[r²SCAN] H interstitial in a stack of monoclinic ZrO2(010) between two TiN(001) electrodes with 5.5 more O per nm², monoclinic ZrO2 side of interface 1, 4.5 Å from the outer electrode plane, sheet density 9.2×10¹³ cm⁻² (remark: one site in one model; only one void was searched; not checked against measurements): defect formation energy, EF set by the metal electrode, μ from the total energy of the H2 molecule = 0.39 eV